Simulation summary

At the DFT (r2SCAN) level, HfGeSe<sub>4</sub> [I4<sub>1</sub>/a] (under uniaxial strain of -1.2% in the [100] direction) shows a c lattice constant of 14.00 Å, a density of 6.905 g/cc, a mean nearest-neighbor separation of 2.472 Å, a shortest bond length from Hf to its first coordination sphere of 2.698 Å, a longest Hf–neighbour distance in the first coordination sphere of 2.908 Å and a mean transverse strain ε<sub>trans</sub> of 0.375 %. At the rVV10 level, WSeCl4 [P-1] (remark: without LO-TO splitting) shows a maximum zone-center phonon frequency (no LO-TO splitting) of 367 cm^-1. According to hybrid DFT (HSE06), Zr<sub>2</sub>TiCu [P4/mmm] has a ΔH<sub>f</sub> of -0.05 eV/atom. At the DFT (PBEsol) level, InAl<sub>3</sub>P<sub>2</sub>Sb<sub>2</sub> [R3m] shows a hole conductivity effective mass (directional harmonic mean) of 0.208 m_0, a Voigt–Reuss–Hill shear modulus of 32.09 GPa, an isotropic Young's modulus in the Voigt–Reuss–Hill (VRH) scheme of 82.15 GPa, a C<sub>11</sub> of 110.4 GPa and a C<sub>12</sub> of 39.87 GPa. At the WC level, BeZn<sub>3</sub>Te<sub>4</sub> [I-42m] shows a V/N of 26.2 A^3/atom. At the hybrid DFT (HSE06) level, Cu<sub>3</sub>Ni<sub>3</sub>Sn<sub>2</sub> [Fmmm] shows a DOS within ~0.4 eV of E<sub>F</sub> of 0.364 states/eV per atom and a highest zone-center phonon frequency of the computed cell of 237.8 cm^-1. At the SevenNet-l3i5 (machine-learned potential) level, InNi<sub>2</sub>Ga [P4/mmm] shows a ΔH<sub>f</sub> of -0.26 eV/atom. According to DFT (r2SCAN), chalcopyrite ZnGeP<sub>2</sub> ((001) biaxial strain, ε = +1.2%) has an energy relative to the unstrained structure of 2.391 meV per atom and an average in-plane stress (tensile positive) of 1.625 GPa. According to DFT (PBEsol), Sn<sub>7</sub>S<sub>5</sub>Se<sub>2</sub> [R-3m] has a ΔH<sub>f</sub> of -0.46 eV/atom. According to DFT (r2SCAN), HgTl<sub>2</sub>PbCl<sub>4</sub> [C2/m] ((100)-plane biaxial strain: -3%, cell clamped out of plane) has a calculated direct band gap of 2.630 eV. At the PET-OMat-S (machine-learned potential) level, Hf<sub>2</sub>ZrCuN [P4/mmm] (remark: without LO-TO splitting) shows a maximum zone-center phonon frequency (no LO-TO splitting) of 606 cm^-1. According to EAM (force field), TiPd<sub>7</sub> [I4/mmm] has a Voigt–Reuss–Hill shear modulus of 39.83 GPa, an isotropic Young's modulus in the Voigt–Reuss–Hill (VRH) scheme of 110.6 GPa, a C<sub>11</sub> of 191.9 GPa, a C<sub>12</sub> of 148.8 GPa, a C<sub>13</sub> of 151.2 GPa and a C<sub>33</sub> of 194.8 GPa.